[HSE06 hybrid DFT] C (space group Fd-3m), Al on C's site next to Be on C's site, charge 0, spin 1/2, about Cs symmetry, nucleus: C with 3 C at 1.50 to 1.51 Å and 1 Al at 1.97 Å, with the most spin: A_iso(¹³C) = 81.6 MHz, dipolar ¹³C hyperfine coupling constant T (A∥ = a_iso + 2T) = 43.1 MHz, integrated spin magnetization in the atom's Voronoi volume = 0.366 electrons, s-orbital spin population in the atom's PAW sphere = 0.019 electrons, PAW-sphere p spin population of the atom = 0.234 electrons
[PBEsol on HSE06 geometries] monoclinic ZrO2, defect pair of substitutional C on the O site and substitutional N on the O site, charge +2, spin 1/2, on the O site with 3 Zr at a mean 2.09 Å and the O site with 3 Zr at a mean 2.09 Å, about C1 symmetry, nucleus: C with 1 N at 1.23 Å and 2 Zr at 2.29 to 2.41 Å, part of the defect and with the most spin: A_iso(¹³C) = 21.5 MHz, dipolar ¹³C hyperfine coupling constant T (A∥ = a_iso + 2T) = 32.0 MHz, integrated spin magnetization in the atom's Voronoi volume = 0.345 electrons
[r²SCAN on HSE06 geometries] 4H-SiC, defect pair of substitutional B on the Si site and substitutional Ga on the Si site, 4H polytype, charge -1, spin 1/2, on the hexagonal site of Si and the hexagonal site of Si, about C1 symmetry, nucleus: C with 1 B at 1.67 Å, 2 Si at 1.89 Å and 1 Ga at 2.15 Å, with the most spin (remark: in a test radical the isotropic part was over 25% off the all-electron value): A_iso(¹³C) = 57.8 MHz, dipolar ¹³C hyperfine coupling constant T (A∥ = a_iso + 2T) = 33.7 MHz
[HSE06 hybrid DFT] alpha-Al2O3 (space group R-3c), defect pair of substitutional C on the O site and substitutional C on the O site, charge +1, spin 1/2, about C1 symmetry, nucleus: C with 1 C at 1.32 Å and 3 Al at 2.04 to 2.10 Å, part of the defect, 1.32 Å from the atom with the most spin: A_iso(¹³C) = -6.91 MHz, dipolar ¹³C hyperfine coupling constant T (A∥ = a_iso + 2T) = 30.3 MHz, integrated spin magnetization in the atom's Voronoi volume = 0.281 electrons, s-orbital spin population in the atom's PAW sphere = 0.004 electrons, PAW-sphere p spin population of the atom = 0.139 electrons
[DD-PBE0 on HSE06 geometries] HfZrO4 (space group Pc), C on O's site next to La on Zr's site, polar orthorhombic phase, Hf and Zr in alternate (001) planes, charge 0, spin 1/2, on the O site with 1 Hf and 2 Zr at a mean 2.11 Å, about C1 symmetry, nucleus: C with 1 O at 1.44 Å, 1 Hf at 2.16 Å, 2 Zr at 2.18 to 2.88 Å and 1 La at 2.53 Å, part of the defect and with the most spin: A_iso(¹³C) = 60.4 MHz, dipolar ¹³C hyperfine coupling constant T (A∥ = a_iso + 2T) = 61.7 MHz, integrated spin magnetization in the atom's Voronoi volume = 0.678 electrons
[PBEsol on HSE06 geometries] baddeleyite-type HfO2, defect pair of substitutional C on the O site and substitutional Ta on the Hf site, charge +2, spin 1/2, on the O site with 3 Hf at a mean 2.08 Å, about C1 symmetry, nucleus: C with 1 O at 1.44 Å, 1 Ta at 2.05 Å and 1 Hf at 2.28 Å, part of the defect and with the most spin: A_iso(¹³C) = 63.1 MHz, dipolar ¹³C hyperfine coupling constant T (A∥ = a_iso + 2T) = 55.5 MHz, integrated spin magnetization in the atom's Voronoi volume = 0.612 electrons
[HSE06 hybrid DFT] bixbyite In2O3 (space group Ia-3), defect pair of substitutional C on the O site and substitutional Ti on the In site, charge +2, spin 1/2, on the In site with 6 O at a mean 2.19 Å, about C1 symmetry, nucleus: C with 1 O at 1.37 Å, 1 Ti at 1.99 Å and 2 In at 2.40 to 2.46 Å, part of the defect and with the most spin: A_iso(¹³C) = 41.0 MHz, dipolar ¹³C hyperfine coupling constant T (A∥ = a_iso + 2T) = 48.3 MHz, integrated spin magnetization in the atom's Voronoi volume = 0.572 electrons, s-orbital spin population in the atom's PAW sphere = 0.015 electrons, PAW-sphere p spin population of the atom = 0.267 electrons